DFT results

orthorhombic K3AuTe (Cmcm) was studied in r2SCAN+rVV10, where its average QTAIM atomic volume of K equals 23.9 Å³, its average QTAIM atomic volume of Au equals 47.2 Å³ and its average QTAIM atomic volume of Te equals 65.0 Å³.

cubic Sr2BiNbO6 (Pn-3) was studied in r2SCAN shifted to the HSE06 gap, where its long-wavelength refractive index equals 2.23, its electronic dielectric constant equals 4.96, its n at 589 nm equals 2.33, its constringence equals 15, its threshold energy for direct absorption of 1 per micrometer equals 3.26 eV and its calculated absorption threshold measured from the band-gap energy equals 0.06 eV.

Within r2SCAN meta-GGA, tetragonal Ce2Ni2In (P4/mbm) is found to have a rigidity modulus of 33.2 GPa, a modulus of elasticity in tension of 88.6 GPa, a Poisson coefficient of 0.34, a crystallographic density Dx of 8.38 g/cc, a bulk modulus (K) of 90.4 GPa and an elastic anisotropy index Aᵁ of 0.46.

Within r2SCAN meta-GGA, Zr2RhAu6 (C2/m) is found to have an absorption cross section per unit volume of a small sphere in water from 400 to 700 nm of 12 μm²/μm³ and an absorption cross section per unit volume of a small sphere in water from 700 to 1350 nm of 4.8 μm²/μm³.